Calculated properties

1T-PtS2 (P-3m1), scheme: MBD-FI, parts: layers
functional: HSE06 without dispersion (on r2SCAN+rVV10's structures)
exfoliation energy in HSE06 without a dispersion term: -6.1 meV/Å²

chalcopyrite CuInSe₂ (#122), (110) face
functional: r2SCAN+rVV10
surface energy: 0.5 J/m2